Computed values

Within r2SCAN+rVV10, ordered Hg₀.₅Zn₀.₅As₂ (P4₁) is found to have a V/N of 24.8 Å3/atom.